DFT results

B1 C1 Ga2 Nb4 (space group P-3m1) was studied in DFT-PBEsol, where its DOS near E<sub>F</sub> (about ±0.4 eV) equals 0.349 states/eV per atom and its relative energy E<sub>rel</sub> (reference: P-31m ordering) equals 13.57 meV/atom.
ThRhAs (space group P4/nmm) was studied in DFT-PBEsol, where its DOS near E<sub>F</sub> (about ±0.4 eV) equals 1.016 states/eV per atom and its relative energy E<sub>rel</sub> (reference: F-43m ordering) equals 657.8 meV/atom.
Within DFT-PBEsol, Ba2SrY3Ag3Al3 (space group Imm2) (on the lattice of Ba2SrY3Ag3In3) is found to have a DOS near E<sub>F</sub> (about ±0.4 eV) of 0.761 states/eV per atom.
Within r2SCAN+rVV10, Al3 B4 N4 P3 (space group R3m) is found to have a DOS near E<sub>F</sub> (about ±0.4 eV) of 0.086 states/eV per atom.
In3 S2 Te1 (space group P-3m1) (in the unit cell of Bi<sub>3</sub>TeS<sub>2</sub>) was studied in HSE06+D3(BJ), where its DOS near E<sub>F</sub> (about ±0.4 eV) equals 0.262 states/eV per atom.
Fe14 Mn1 Si1 (space group Cmmm) (uniaxial strain ε = +2.25% along [100]) was studied in SOGGA, where its DOS near E<sub>F</sub> (about ±0.4 eV) equals 1.016 states/eV per atom, its near-E<sub>F</sub> spin polarization equals 26.79 % and its maximum site-projected spin moment equals 2.278 Bohr magnetons.
Ca3 O7 Sc2 (space group I4/mmm) (in the unit cell of Ba<sub>3</sub>Sc<sub>2</sub>O<sub>7</sub>) was studied in LAK (remark: doubtful: the average over energy may be far from the value at the Fermi level itself, and can even change the other way), where its DOS near E<sub>F</sub> (about ±0.4 eV) equals 0.957 states/eV per atom.
Within DFT (r2SCAN), Cd7 S2 Se1 Te4 (space group R3m) is found to have a DOS near E<sub>F</sub> (about ±0.4 eV) of 0.234 states/eV per atom.